Relaxed structures from a DFT study of these cases:
- tricarbonyl(trimethylenemethane)ruthenium adsorbed on a full inhibitor layer of butylphosphonic acid (bound by BuPO3H2 + OH* → PC4H10O3* + H2O; 4.7 per nm²) on amorphous Ta2O5 with 4.7 OH per nm²
- the reaction [C4H10O3P]* + Ru(tmm)(CO)3 → [C4H10O3P]Ru(tmm)(CO)2* + CO (Ru(tmm)(CO)3 = tricarbonyl(trimethylenemethane)ruthenium) at a full inhibitor layer of butylphosphonic acid (bound by BuPO3H2 + OH* → PC4H10O3* + H2O; 4.7 per nm²) on amorphous Ta2O5 with 4.7 OH per nm²
- the reaction Ru(tmm)(CO)3 → Ru(tmm)(CO)2* + CO (Ru(tmm)(CO)3 = tricarbonyl(trimethylenemethane)ruthenium) at a full inhibitor layer of butylphosphonic acid (bound by BuPO3H2 + OH* → PC4H10O3* + H2O; 4.7 per nm²) on amorphous Ta2O5 with 4.7 OH per nm²
- tricarbonyl(trimethylenemethane)ruthenium adsorbed on a full inhibitor layer of butylphosphonic acid (bound by BuPO3H2 + OH* → PC4H10O3* + H2O; 4.7 per nm²), less one molecule per cell, on amorphous Ta2O5 with 4.7 OH per nm²
- the reaction [C4H10O3P]* + Ru(tmm)(CO)3 → [C4H10O3P]Ru(tmm)(CO)2* + CO (Ru(tmm)(CO)3 = tricarbonyl(trimethylenemethane)ruthenium) at a full inhibitor layer of butylphosphonic acid (bound by BuPO3H2 + OH* → PC4H10O3* + H2O; 4.7 per nm²), less one molecule per cell, on amorphous Ta2O5 with 4.7 OH per nm²
- the reaction O-H* + Ru(tmm)(CO)3 → O-Ru(CO)3(tmm·H)* (Ru(tmm)(CO)3 = tricarbonyl(trimethylenemethane)ruthenium) at a full inhibitor layer of butylphosphonic acid (bound by BuPO3H2 + OH* → PC4H10O3* + H2O; 4.7 per nm²), less one molecule per cell, on amorphous Ta2O5 with 4.7 OH per nm²
- the reaction Ru(tmm)(CO)3 → Ru(tmm)(CO)2* + CO (Ru(tmm)(CO)3 = tricarbonyl(trimethylenemethane)ruthenium) at a full inhibitor layer of butylphosphonic acid (bound by BuPO3H2 + OH* → PC4H10O3* + H2O; 4.7 per nm²), less one molecule per cell, on amorphous Ta2O5 with 4.7 OH per nm²

They can include metastable forms and reference structures, such as a clean host or a free molecule. Learned potentials proposed many of the starting structures, and made any amorphous part.

A slab (C31H72O81P6RuTa24), relaxed in r2SCAN+rVV10 with the first 49 atoms held:
215
Lattice="11.1278 0 0 -0.443 11.4116 0 0 0 35" pbc="T T F"
H 3.724 9.519 6
H 2.882 7.387 6.176
O 2.842 9.295 6.318
O 2.924 6.495 6.567
H 0.595 9.244 6.573
H 1.854 0.684 7.546
O 0.745 9.534 7.479
H 6.773 5.905 7.679
O 9.882 7.999 7.74
O 7.698 6.181 7.752
O 4.599 10.291 7.785
O 2.536 0.328 8.125
O 4.84 5.154 8.054
Ta 2.679 9.712 8.248
Ta 3.183 6.081 8.387
O 7.596 0.341 8.471
O 9.711 10.951 8.577
H 5.228 4.593 8.747
O 1.61 5.16 8.701
O 10.525 2.332 8.774
O 10.202 5.142 8.752
Ta 9.133 6.652 8.841
O 3.209 7.957 8.753
Ta 5.841 0.005 9.033
O 1.934 2.64 8.963
Ta 10.502 9.309 9.037
O 4.866 1.625 9.154
Ta 9.224 1.087 9.33
Ta 0.371 3.85 9.551
O 7.918 2.576 9.663
O 1.227 9.525 9.707
Ta 3.028 1.444 9.814
O 8.508 8.423 9.819
O 3.427 10.754 9.916
O -0.254 7.551 10.129
O 3.652 5.793 10.381
O 8.093 5.995 10.474
O 5.946 4.169 10.618
O 5.814 10.594 10.649
Ta 7.89 4.029 10.814
O 9.86 3.814 10.904
O 9.649 0.663 11.041
O 5.704 8.032 10.97
O 10.435 9.963 11.014
O 1.763 1.004 11.234
O 3.557 2.826 11.165
O 1.224 3.877 11.188
Ta 7.494 7.897 11.373
O 2.809 8.551 11.393
Ta 0.794 8.445 11.534
Ta 4.302 4.598 11.567
Ta 4.347 9.541 11.612
Ta -0.265 11.366 12.271
O 1.313 6.802 12.412
O -0.069 1.978 12.531
O 10.041 7.964 12.531
O 8.037 3.668 12.62
O 7.597 9.347 12.611
Ta 1.989 2.603 12.684
O 3.743 11.008 12.696
O 0.877 9.874 12.819
O 7.712 6.703 12.937
Ta 10.063 3.502 12.999
O 2.878 4.607 12.972
O 5.4 5.31 12.975
O 10.498 5.349 13.189
O 4.857 8.722 13.299
O 9.508 11.112 13.54
O 1.623 0.783 13.71
O 3.572 2.188 13.654
O 0.866 3.677 13.884
Ta 1.412 5.672 13.913
Ta 9.674 6.989 14.05
Ta 3.443 0.338 14.313
Ta 6.649 5.711 14.306
Ta 8.196 10.011 14.335
O 2.908 6.849 14.577
O 9.373 3.049 14.671
O 0.198 7.066 14.831
Ta 4.065 8.207 14.929
O 8.536 5.55 14.97
O 8.656 8.354 15.022
O 3.141 9.827 14.98
O 5.131 0.905 15.169
O 5.828 7.088 15.238
O 6.614 10.524 15.189
O 6.588 4.137 15.381
O 1.355 5.078 15.918
O 7.626 1.859 15.997
O 9.166 10.793 16.007
Ta 8.321 3.713 16.159
O 2.759 0.644 16.252
Ta 6.419 0.525 16.441
O 10.186 4.254 16.753
H 6.49 7.535 16.758
O 4.242 8.18 16.941
P 0.372 4.954 17.075
O 7.803 5.288 17.409
O 4.351 11.055 17.438
P 8.82 10.6 17.475
P 3.352 0.162 17.58
O 6.958 7.642 17.631
O -0.023 6.343 17.67
H 0.712 7.032 17.674
H 8.349 8.519 17.652
O 7.352 10.965 17.739
H 1.09 2.93 17.829
H 0.207 0.187 17.902
O 1.889 8.055 17.86
O 9.081 9.123 17.928
H 1.876 9.556 17.926
O 6.145 1.702 18.123
P 3.339 7.704 18.096
O 8.325 2.953 18.169
O 3.447 6.149 18.242
O 1.973 10.524 18.239
C 1.138 3.917 18.299
H 3.841 2.332 18.408
H 2.189 4.193 18.383
P 7.184 6.255 18.373
C 10.417 0.105 18.49
H 4.395 5.895 18.47
H 10.026 1.119 18.623
C 3.292 1.471 18.791
H 2.243 1.758 18.865
O 5.866 5.769 18.947
P 7.155 2.432 19.01
H 9.271 6.956 19.225
H 6.113 4.415 19.423
H 10.484 3.969 19.526
H 4.079 9.505 19.451
C 3.972 8.43 19.608
H -0.312 9.892 19.607
C 0.444 3.929 19.662
C 8.337 6.619 19.684
O 6.411 3.52 19.832
H 4.975 8.022 19.76
C 10.271 10.815 19.822
H 8.304 0.564 19.947
H 4.876 0.815 20.082
H 8.547 5.644 20.142
H 0.644 6.027 20.116
H 1.275 0.635 20.22
C 3.814 1.053 20.164
H 0.651 2.98 20.166
H 7.541 8.547 20.24
H 9.341 10.505 20.315
C 7.722 1.389 20.352
H 3.316 0.133 20.489
H 2.002 5.042 20.621
C 0.908 5.065 20.566
H 2.057 8.484 20.593
C 7.818 7.604 20.726
C 0.405 0.267 20.764
H 6.814 0.944 20.772
H 4.021 3.082 20.836
C 3.067 8.109 20.797
H 2.973 7.025 20.897
H 9.418 2.54 21.035
H 10.955 1.148 21.053
C 3.6 2.144 21.208
H 6.905 7.205 21.182
H 2.525 2.313 21.337
C 8.485 2.141 21.444
H 9.734 8.34 21.364
H 1.063 10.089 21.714
H 7.899 3.008 21.766
O 4.776 5.425 21.842
C 8.846 7.884 21.816
H 10.36 4.895 21.937
C 0.325 4.958 21.968
C 0.427 10.928 22
C 3.566 8.687 22.116
H 3.581 9.781 22.054
H 9.22 0.307 22.285
H 9.181 6.937 22.251
H 4.606 8.38 22.279
H 5.315 1.688 22.447
C 4.231 1.794 22.547
H 0.686 4.06 22.476
H 7.902 9.717 22.483
C 8.783 1.244 22.641
H 0.59 5.82 22.584
H 10.712 10.525 22.568
H 1.446 0.158 22.671
H 3.844 0.847 22.934
C 5.096 5.466 22.94
C 8.277 8.781 22.904
H 7.839 0.967 23.125
H 1.65 8.48 23.114
H 10.706 2.061 23.205
H 4.044 2.565 23.297
C 2.701 8.24 23.289
H 8.12 5.034 23.411
H 2.767 7.158 23.429
H 7.438 8.292 23.401
C 9.724 1.884 23.651
H 9.02 9.03 23.665
H 6.759 3.034 23.805
H 9.344 2.846 24
H 3.001 8.719 24.222
C 7.862 5.378 24.406
H 9.866 1.244 24.524
C 6.527 3.411 24.792
Ru 5.65 5.471 24.773
H 8.407 6.243 24.766
C 5.519 7.349 25.104
C 7.357 4.431 25.351
O 5.485 8.466 25.353
H 6.017 2.723 25.456
C 3.938 5.006 25.486
O 2.922 4.7 25.912
C 6.888 4.989 26.581
H 7.405 5.844 26.997
H 6.391 4.34 27.291

A slab (C31H72O81P6RuTa24), relaxed in r2SCAN+rVV10 with the first 49 atoms held:
215
Lattice="11.1278 0 0 -0.443 11.4116 0 0 0 35" pbc="T T F"
H 3.724 9.519 6
H 2.882 7.387 6.176
O 2.842 9.295 6.318
O 2.924 6.495 6.567
H 0.595 9.244 6.573
H 1.854 0.684 7.546
O 0.745 9.534 7.479
H 6.773 5.905 7.679
O 9.882 7.999 7.74
O 7.698 6.181 7.752
O 4.599 10.291 7.785
O 2.536 0.328 8.125
O 4.84 5.154 8.054
Ta 2.679 9.712 8.248
Ta 3.183 6.081 8.387
O 7.596 0.341 8.471
O 9.711 10.951 8.577
H 5.228 4.593 8.747
O 1.61 5.16 8.701
O 10.525 2.332 8.774
O 10.202 5.142 8.752
Ta 9.133 6.652 8.841
O 3.209 7.957 8.753
Ta 5.841 0.005 9.033
O 1.934 2.64 8.963
Ta 10.502 9.309 9.037
O 4.866 1.625 9.154
Ta 9.224 1.087 9.33
Ta 0.371 3.85 9.551
O 7.918 2.576 9.663
O 1.227 9.525 9.707
Ta 3.028 1.444 9.814
O 8.508 8.423 9.819
O 3.427 10.754 9.916
O -0.254 7.551 10.129
O 3.652 5.793 10.381
O 8.093 5.995 10.474
O 5.946 4.169 10.618
O 5.814 10.594 10.649
Ta 7.89 4.029 10.814
O 9.86 3.814 10.904
O 9.649 0.663 11.041
O 5.704 8.032 10.97
O 10.435 9.963 11.014
O 1.763 1.004 11.234
O 3.557 2.826 11.165
O 1.224 3.877 11.188
Ta 7.494 7.897 11.373
O 2.809 8.551 11.393
Ta 0.794 8.445 11.533
Ta 4.302 4.597 11.566
Ta 4.347 9.541 11.612
Ta -0.264 11.366 12.271
O 1.31 6.798 12.407
O -0.068 1.978 12.53
O 10.038 7.964 12.529
O 8.037 3.668 12.62
O 7.598 9.347 12.611
Ta 1.989 2.603 12.685
O 3.744 11.008 12.695
O 0.876 9.873 12.819
O 7.71 6.702 12.938
Ta 10.063 3.502 12.998
O 2.877 4.606 12.971
O 5.399 5.309 12.975
O 10.494 5.349 13.191
O 4.86 8.723 13.299
O 9.509 11.115 13.542
O 1.622 0.783 13.71
O 3.571 2.187 13.655
O 0.865 3.678 13.885
Ta 1.41 5.672 13.91
Ta 9.672 6.99 14.049
Ta 3.441 0.335 14.314
Ta 6.648 5.71 14.307
Ta 8.198 10.012 14.335
O 2.907 6.848 14.568
O 9.375 3.049 14.671
O 0.199 7.069 14.825
Ta 4.061 8.206 14.925
O 8.532 5.555 14.976
O 8.654 8.354 15.021
O 3.135 9.824 14.972
O 5.128 0.901 15.172
O 5.822 7.084 15.241
O 6.616 10.523 15.188
O 6.59 4.134 15.379
O 1.359 5.086 15.921
O 7.624 1.857 15.987
O 9.169 10.79 16.011
Ta 8.323 3.71 16.157
O 2.755 0.629 16.253
Ta 6.422 0.523 16.44
O 10.184 4.273 16.743
H 6.477 7.504 16.736
O 4.212 8.182 16.933
P 0.368 4.973 17.072
O 7.791 5.264 17.426
O 4.354 11.062 17.447
P 8.82 10.584 17.477
P 3.356 0.17 17.585
O 6.938 7.621 17.615
H 8.334 8.502 17.629
O -0.03 6.366 17.656
H 0.71 7.046 17.693
O 7.353 10.96 17.739
H 1.07 2.953 17.848
H 0.212 0.153 17.918
O 9.067 9.101 17.913
O 1.895 8.067 17.951
H 1.891 9.562 17.987
O 6.163 1.703 18.122
P 3.352 7.704 18.119
O 8.357 2.929 18.158
O 3.453 6.148 18.249
H 3.81 2.371 18.336
C 1.121 3.943 18.311
O 1.984 10.543 18.269
H 2.173 4.215 18.399
P 7.168 6.245 18.375
C 10.424 0.065 18.508
H 4.402 5.887 18.471
H 10.041 1.08 18.659
C 3.29 1.51 18.761
H 2.235 1.775 18.839
P 7.187 2.42 19.005
O 5.854 5.756 18.956
H 9.259 6.934 19.244
H 6.133 4.397 19.426
H 10.46 3.995 19.526
H 3.946 9.517 19.499
H 5.131 8.227 19.58
C 4.058 8.435 19.594
H -0.327 9.818 19.591
C 0.419 3.968 19.669
C 8.309 6.627 19.69
O 6.456 3.513 19.832
C 10.282 10.751 19.827
H 8.321 0.542 19.948
H 4.906 0.965 20.06
C 3.839 1.172 20.144
H 0.582 6.073 20.095
H 1.32 0.529 20.216
H 0.633 3.027 20.188
H 8.485 5.66 20.18
H 7.642 8.614 20.205
C 7.75 1.375 20.349
H 9.354 10.457 20.332
H 3.374 0.255 20.522
C 0.865 5.124 20.559
H 1.959 5.126 20.613
H 3.931 3.252 20.684
C 7.785 7.646 20.698
C 0.456 0.165 20.771
H 6.839 0.943 20.777
H 2.316 8.009 20.797
C 3.407 7.917 20.875
H 9.467 2.502 21.019
H 3.618 6.848 20.983
H 11.031 1.049 21.1
C 3.598 2.309 21.132
H 6.802 7.326 21.058
H 2.521 2.409 21.307
C 8.523 2.132 21.431
H 9.697 8.176 21.53
H 7.955 3.015 21.74
H 1.084 9.918 21.653
H 10.318 4.956 21.933
C 8.727 7.808 21.884
C 0.282 5.027 21.961
H 3.683 9.726 22.004
C 0.49 10.778 21.975
C 3.886 8.655 22.119
O 5.606 5.333 22.238
H 4.975 8.559 22.2
H 9.25 0.318 22.331
H 5.405 2.126 22.304
H 8.921 6.824 22.323
C 4.321 2.101 22.453
H 0.65 4.137 22.479
H 7.934 9.723 22.522
H 0.539 5.897 22.57
H -0.352 10.396 22.562
H 1.111 11.383 22.64
C 8.797 1.26 22.652
H 4.063 1.139 22.905
C 8.158 8.739 22.943
H 7.842 0.994 23.121
H 10.703 2.103 23.238
H 4.068 2.887 23.168
C 5.973 5.331 23.322
H 2.133 8.235 23.323
H 7.223 8.342 23.345
C 3.22 8.135 23.387
H 3.442 7.075 23.54
C 9.709 1.94 23.662
H 8.848 8.879 23.778
H 9.315 2.918 23.951
H 3.555 8.679 24.271
H 9.827 1.339 24.565
H 6.013 2.523 24.651
O 9.521 5.722 24.793
C 8.391 5.573 24.897
H 4.03 3.884 25.241
Ru 6.518 5.293 25.159
C 6.569 3.059 25.409
H 7.551 2.669 25.648
C 6.094 7.11 25.572
O 5.828 8.181 25.873
C 4.637 4.391 25.981
C 5.851 3.775 26.417
H 4.107 5.042 26.665
C 6.66 4.581 27.278
H 7.644 4.223 27.553
H 6.173 5.233 27.992

A slab (C31H72O81P6RuTa24), relaxed in r2SCAN+rVV10 with the first 49 atoms held:
215
Lattice="11.1278 0 0 -0.443 11.4116 0 0 0 35" pbc="T T F"
H 3.724 9.519 6
H 2.882 7.387 6.176
O 2.842 9.295 6.318
O 2.924 6.495 6.567
H 0.595 9.244 6.573
H 1.854 0.684 7.546
O 0.745 9.534 7.479
H 6.773 5.905 7.679
O 9.882 7.999 7.74
O 7.698 6.181 7.752
O 4.599 10.291 7.785
O 2.536 0.328 8.125
O 4.84 5.154 8.054
Ta 2.679 9.712 8.248
Ta 3.183 6.081 8.387
O 7.596 0.341 8.471
O 9.711 10.951 8.577
H 5.228 4.593 8.747
O 1.61 5.16 8.701
O 10.525 2.332 8.774
O 10.202 5.142 8.752
Ta 9.133 6.652 8.841
O 3.209 7.957 8.753
Ta 5.841 0.005 9.033
O 1.934 2.64 8.963
Ta 10.502 9.309 9.037
O 4.866 1.625 9.154
Ta 9.224 1.087 9.33
Ta 0.371 3.85 9.551
O 7.918 2.576 9.663
O 1.227 9.525 9.707
Ta 3.028 1.444 9.814
O 8.508 8.423 9.819
O 3.427 10.754 9.916
O -0.254 7.551 10.129
O 3.652 5.793 10.381
O 8.093 5.995 10.474
O 5.946 4.169 10.618
O 5.814 10.594 10.649
Ta 7.89 4.029 10.814
O 9.86 3.814 10.904
O 9.649 0.663 11.041
O 5.704 8.032 10.97
O 10.435 9.963 11.014
O 1.763 1.004 11.234
O 3.557 2.826 11.165
O 1.224 3.877 11.188
Ta 7.494 7.897 11.373
O 2.809 8.551 11.393
Ta 0.795 8.446 11.533
Ta 4.302 4.597 11.567
Ta 4.347 9.541 11.611
Ta -0.265 11.366 12.271
O 1.314 6.803 12.413
O -0.069 1.978 12.53
O 10.041 7.964 12.531
O 8.036 3.668 12.62
O 7.597 9.346 12.612
Ta 1.988 2.602 12.684
O 3.743 11.008 12.696
O 0.877 9.874 12.819
O 7.712 6.703 12.938
Ta 10.063 3.502 12.999
O 2.877 4.608 12.972
O 5.401 5.305 12.977
O 10.5 5.349 13.188
O 4.856 8.723 13.299
O 9.509 11.111 13.541
O 1.623 0.783 13.711
O 3.572 2.189 13.653
O 0.866 3.676 13.884
Ta 1.412 5.671 13.912
Ta 9.674 6.988 14.049
Ta 3.443 0.338 14.313
Ta 6.65 5.71 14.307
Ta 8.197 10.01 14.336
O 2.908 6.85 14.577
O 9.371 3.046 14.67
O 0.197 7.064 14.833
Ta 4.066 8.207 14.929
O 8.538 5.545 14.966
O 8.657 8.354 15.024
O 3.142 9.828 14.983
O 5.134 0.905 15.166
O 5.83 7.089 15.234
O 6.615 10.521 15.19
O 6.589 4.138 15.39
O 1.358 5.075 15.915
O 7.627 1.857 15.999
O 9.166 10.797 16.008
Ta 8.322 3.712 16.159
O 2.764 0.654 16.255
Ta 6.418 0.523 16.44
O 10.192 4.238 16.755
H 6.495 7.544 16.763
O 4.247 8.176 16.941
P 0.379 4.938 17.074
O 7.82 5.299 17.404
O 4.35 11.048 17.433
P 8.821 10.602 17.476
P 3.351 0.153 17.577
O 6.965 7.649 17.634
O -0.013 6.321 17.682
H 0.72 7.013 17.679
H 8.352 8.522 17.651
O 7.351 10.964 17.74
H 1.119 2.91 17.804
O 1.892 8.036 17.848
H 0.204 0.198 17.913
O 9.085 9.126 17.927
H 1.873 9.542 17.902
O 6.136 1.699 18.121
P 3.342 7.693 18.091
O 8.312 2.959 18.172
O 3.458 6.138 18.237
O 1.966 10.508 18.218
C 1.158 3.893 18.284
H 2.206 4.179 18.367
P 7.198 6.26 18.371
C 10.411 0.109 18.497
H 3.851 2.302 18.457
H 4.405 5.889 18.466
H 10.016 1.121 18.633
C 3.294 1.437 18.817
H 2.247 1.731 18.898
O 5.881 5.773 18.945
P 7.142 2.435 19.009
H 9.283 6.965 19.222
H 6.114 4.425 19.419
H 4.085 9.494 19.446
H 10.508 3.919 19.518
C 0.469 3.886 19.649
C 3.964 8.42 19.607
H -0.319 9.892 19.609
C 8.353 6.62 19.681
O 6.395 3.522 19.828
H 4.961 8.002 19.773
C 10.26 10.812 19.826
H 8.278 0.559 19.945
H 4.863 0.697 20.084
H 0.685 2.934 20.144
H 8.571 5.641 20.128
H 0.654 5.981 20.124
C 3.81 0.973 20.178
H 1.263 0.625 20.255
H 7.562 8.542 20.267
H 9.328 10.496 20.31
C 7.704 1.389 20.35
H 3.281 0.064 20.484
C 0.928 5.017 20.563
H 2.023 5.002 20.612
H 2.043 8.516 20.577
C 7.838 7.591 20.739
C 0.383 0.259 20.783
H 6.792 0.953 20.77
C 3.041 8.114 20.786
H 4.146 2.958 20.921
H 2.919 7.031 20.876
H 9.41 2.524 21.038
H 10.932 1.141 21.066
C 3.641 2.045 21.248
H 6.923 7.188 21.19
H 2.577 2.294 21.344
C 8.471 2.133 21.444
H 9.759 8.308 21.383
H 1.029 10.08 21.748
H 7.894 3.006 21.764
O 4.704 5.421 21.794
C 8.87 7.848 21.83
H 10.39 4.831 21.944
C 0.355 4.891 21.967
C 0.38 10.913 22.024
C 3.545 8.668 22.114
H 3.581 9.762 22.064
H 9.202 6.891 22.245
H 9.191 0.295 22.283
H 4.58 8.34 22.276
H 5.256 1.386 22.537
H 0.719 3.985 22.46
H 7.964 9.684 22.542
C 8.756 1.232 22.64
C 4.187 1.607 22.6
H 0.627 5.744 22.593
H 10.654 10.5 22.567
H 1.377 0.142 22.714
C 5.027 5.451 22.89
C 8.314 8.727 22.938
H 3.689 0.701 22.954
H 7.806 0.957 23.115
H 1.623 8.477 23.105
H 10.675 2.043 23.226
H 8.049 5.002 23.349
C 2.671 8.222 23.28
H 4.054 2.382 23.358
H 2.722 7.138 23.411
H 7.46 8.244 23.417
C 9.689 1.863 23.662
H 6.674 3.005 23.724
H 9.057 8.936 23.711
H 9.307 2.823 24.014
H 2.974 8.689 24.218
C 7.795 5.337 24.348
H 9.823 1.217 24.531
C 6.45 3.372 24.717
Ru 5.586 5.437 24.722
H 8.347 6.193 24.717
C 5.476 7.314 25.074
C 7.288 4.382 25.284
O 5.453 8.429 25.331
H 5.94 2.679 25.376
C 3.869 4.984 25.434
O 2.851 4.685 25.862
C 6.826 4.929 26.521
H 7.35 5.775 26.946
H 6.326 4.275 27.225

A slab (C24H66O78P6Ta24), relaxed in r2SCAN+rVV10 with the first 49 atoms held:
198
Lattice="11.1278 0 0 -0.443 11.4116 0 0 0 32.5" pbc="T T F"
H 3.724 9.519 6
H 2.882 7.387 6.176
O 2.842 9.295 6.318
O 2.924 6.495 6.567
H 0.595 9.244 6.573
H 1.854 0.684 7.546
O 0.745 9.534 7.479
H 6.773 5.905 7.679
O 9.882 7.999 7.74
O 7.698 6.181 7.752
O 4.599 10.291 7.785
O 2.536 0.328 8.125
O 4.84 5.154 8.054
Ta 2.679 9.712 8.248
Ta 3.183 6.081 8.387
O 7.596 0.341 8.471
O 9.711 10.951 8.577
H 5.228 4.593 8.747
O 1.61 5.16 8.701
O 10.525 2.332 8.774
O 10.202 5.142 8.752
Ta 9.133 6.652 8.841
O 3.209 7.957 8.753
Ta 5.841 0.005 9.033
O 1.934 2.64 8.963
Ta 10.502 9.309 9.037
O 4.866 1.625 9.154
Ta 9.224 1.087 9.33
Ta 0.371 3.85 9.551
O 7.918 2.576 9.663
O 1.227 9.525 9.707
Ta 3.028 1.444 9.814
O 8.508 8.423 9.819
O 3.427 10.754 9.916
O -0.254 7.551 10.129
O 3.652 5.793 10.381
O 8.093 5.995 10.474
O 5.946 4.169 10.618
O 5.814 10.594 10.649
Ta 7.89 4.029 10.814
O 9.86 3.814 10.904
O 9.649 0.663 11.041
O 5.704 8.032 10.97
O 10.435 9.963 11.014
O 1.763 1.004 11.234
O 3.557 2.826 11.165
O 1.224 3.877 11.188
Ta 7.494 7.897 11.373
O 2.809 8.551 11.393
Ta 0.795 8.444 11.533
Ta 4.301 4.595 11.564
Ta 4.344 9.544 11.607
Ta -0.258 11.364 12.27
O 1.317 6.808 12.423
O -0.064 1.975 12.543
O 10.04 7.961 12.524
O 8.039 3.652 12.617
O 7.592 9.351 12.609
Ta 1.993 2.602 12.692
O 3.752 11.006 12.71
O 0.878 9.871 12.821
O 7.706 6.705 12.929
Ta 10.06 3.497 13.008
O 2.876 4.61 12.975
O 5.399 5.298 12.969
O 10.509 5.342 13.18
O 4.834 8.712 13.291
O 9.513 11.11 13.537
O 1.646 0.78 13.716
O 3.586 2.195 13.659
O 0.871 3.673 13.896
Ta 1.41 5.671 13.918
Ta 9.668 6.983 14.038
Ta 3.471 0.351 14.33
Ta 6.636 5.722 14.301
Ta 8.202 10.008 14.329
O 2.893 6.863 14.593
O 9.369 3.052 14.684
O 0.182 7.054 14.84
O 8.536 5.523 14.919
Ta 4.083 8.197 14.928
O 8.648 8.344 15.006
O 3.199 9.844 15.033
O 5.157 0.924 15.198
O 5.803 7.097 15.183
O 6.634 10.544 15.194
O 6.566 4.147 15.39
O 1.358 5.087 15.931
O 7.634 1.883 16.047
O 9.2 10.773 15.998
Ta 8.303 3.767 16.148
O 2.787 0.675 16.272
Ta 6.448 0.529 16.465
O 10.165 4.306 16.762
O 4.329 8.096 16.984
P 0.381 4.944 17.09
O 7.781 5.477 17.296
H 6.006 7.836 17.398
P 8.848 10.532 17.456
O 4.369 11.052 17.451
P 3.371 0.161 17.592
H 1.21 2.902 17.669
H 0.768 7.006 17.724
H 8.262 8.495 17.681
O 7.388 10.923 17.736
O 0.043 6.314 17.759
O 1.944 8.056 17.847
O 6.831 7.723 17.933
O 9.069 9.034 17.853
H 1.911 9.542 17.9
H -0.16 11.391 17.966
P 3.374 7.68 18.135
O 6.198 1.631 18.216
O 8.221 3.131 18.158
O 1.986 10.509 18.219
C 1.133 3.827 18.25
O 3.432 6.131 18.335
P 7.143 6.239 18.416
H 3.85 2.301 18.531
H 2.148 4.167 18.456
H 4.376 5.838 18.535
C 10.021 11.377 18.511
H 10.142 1.004 18.622
C 3.285 1.424 18.852
H 2.233 1.706 18.904
O 5.848 5.646 18.95
P 7.179 2.45 19.052
H 10.39 3.584 19.305
H 9.219 6.926 19.292
H 4.163 9.522 19.38
C 0.333 3.614 19.537
H 6.093 4.343 19.508
C 4.059 8.456 19.597
C 8.326 6.471 19.731
H 5.074 8.061 19.697
H -0.366 9.736 19.674
H 8.392 0.576 19.815
H 0.582 2.628 19.94
O 6.391 3.454 19.936
C 10.196 10.655 19.856
H 8.616 5.458 20.038
H 4.803 0.671 20.175
C 3.744 0.931 20.223
H 9.225 10.326 20.247
C 8.035 1.485 20.291
H 0.27 5.637 20.291
H 3.208 0.008 20.472
H 1.16 0.441 20.513
H 8.911 2.088 20.558
C 0.601 4.649 20.625
H 7.488 8.268 20.585
H 1.682 4.725 20.788
H 2.277 8.647 20.798
C 0.215 0.073 20.917
C 7.8 7.27 20.92
C 3.281 8.217 20.887
H 3.147 7.141 21.047
H 4.14 2.834 21.142
H 10.741 0.956 21.153
H 2.466 2.32 21.248
H 6.47 0.402 21.297
C 3.5 1.964 21.319
H 6.905 6.78 21.321
C 7.237 1.141 21.546
H 9.698 7.972 21.635
H 9.96 4.166 21.794
H 6.714 2.028 21.914
C -0.086 4.266 21.93
H 4.113 9.903 21.93
C 8.841 7.41 22.024
H 0.713 9.857 21.991
H 5.033 8.423 22.107
C 4.012 8.822 22.082
C 0.031 10.688 22.188
H 0.286 3.304 22.297
H 9.221 6.418 22.287
H 8.219 11.113 22.254
C 8.128 0.574 22.644
H 10.233 10.263 22.585
C 3.741 1.403 22.714
H 0.081 5.009 22.713
H 4.77 1.062 22.833
H 3.091 0.545 22.905
H 8.898 1.309 22.903
H 7.868 9.074 23.016
H 0.472 11.308 22.971
C 8.281 8.092 23.263
C 3.326 8.549 23.412
H 2.327 8.988 23.441
H 3.548 2.149 23.488
H 3.22 7.475 23.584
H 7.471 7.501 23.7
H 6.14 10.848 23.656
C 7.344 0.187 23.89
H 9.045 8.233 24.03
H 3.896 8.965 24.246
H 6.831 1.053 24.314
H 7.552 11.184 24.661
